DFT results

Within HSE06, a Cu interstitial defect in monoclinic hafnium dioxide (N↑ − N↓ equivalent to 1 μB at q = +2 and 0 μB at q = +1) (remark: the host also self-traps holes; such energies were too low in their lab check) is found to have a vertical emission energy if radiative (hole capture at charge +1) of 0.53 eV and a vertical photoionization energy (hole release from charge +2) of 3.91 eV.